With r²SCAN+SOC, we obtain for an antimony-for-titanium substitution (Sb_Ti) in NiAs-type titanium(II) sulfide (substituted fraction x = 1/18) an energy of substitution of 5.50 eV.